DFT results

With WC, we obtain for 21R-SiC (remark: doubtful: it includes the strain energy of another functional's geometry) a ΔH_f of -0.28 eV/atom. In the lab, SiC (cubic, beta, F-43m) shows a formation enthalpy of -65.3 kJ/mol, or -0.338 eV/atom (298.15 K).
Calculations on B2 PdMn with PBEsol yield a ΔH_f of -0.12 eV/atom.
With rev-vdW-DF2, we obtain for W3ReS5Se3 (P3m1, No. 156) a ΔH_f of -0.67 eV/atom.
With LDA, we obtain for TaWNbP3 (P3m1, No. 156) a ΔH_f of -0.89 eV/atom.